Simulation summary

r2SCAN meta-GGA run on TiSi2 (Fddd), Sc migration by the vacancy mechanism, on Ti's site, paired with a vacancy of Ti, axes a < b < c (remark: not checked against measurements; an upper bound; activation energies built on it missed their lab check) finished: diffusion barrier along [101] = 3.95 eV, upper bound on the migration barrier for three-dimensional diffusion = 4.00 eV, highest saddle-point energy for solute jumps, relative to the most stable solute–vacancy pair = 3.27 eV
RPBE on r²SCAN geometries run on VN (P-6m2), La migration by the vacancy mechanism, on V's site, paired with a vacancy of V (remark: not checked against measurements; a structure wasn't relaxed in its final electronic state; activation energies built on it missed their lab check) finished: migration barrier within the (001) plane = 3.38 eV, upper bound on the migration barrier for three-dimensional diffusion = 3.58 eV, highest saddle-point energy for solute jumps, relative to the most stable solute–vacancy pair = 0.98 eV
HSE06 hybrid DFT run on diffusion of the pair of substitutional La and a vacancy on Hf sites along the (100) twin boundary in monoclinic HfO2, charge -5 (remark: the same calculation in r2SCAN missed its lab check; no finite-size charge correction) finished: diffusion barrier along [010] = 3.60 eV, diffusion barrier along [001] = 3.51 eV, lowest-direction migration energy relative to bulk = -0.06 eV
r2SCAN meta-GGA run on Ti5Si3 (P6_3/mcm), antimony diffusion by exchange with a vacancy, starting from Sb_Ti + V_Ti, lowest-energy pair with Sb moved to the Si site (remark: not checked against measurements; an upper bound; activation energies built on it missed their lab check) finished: diffusion barrier along [001] = 2.39 eV, upper bound on the migration barrier for three-dimensional diffusion = 3.20 eV, highest saddle-point energy for solute jumps, relative to the most stable solute–vacancy pair = 0.64 eV